DFT results

TiVGe (space group P4/nmm) was studied in r2SCAN+rVV10, where its density of states within about 0.2 eV of the Fermi energy equals 0.526 states/eV per atom.
CuHg2AlS4 (space group I-42m) was studied in HSE06, where its calculated Eg^dir equals 1.485 eV.
Zr2Rh2AsP (space group P-4m2) was studied in HSE06, where its calculated Eg^dir equals 1.927 eV.
Within PBEsol, HfThBr8 (space group I-4m2) is found to have a bulk modulus B of 37 GPa.